Task: estimate the mBEEF result for K₂Sb₂STe₂Se in P1, #1.
Answer: average electron effective mass 0.41 m₀